When Ga2CdAu (space group Cmcm, orthorhombic) is calculated with PBEsol, the energy of formation is -0.1 eV per atom.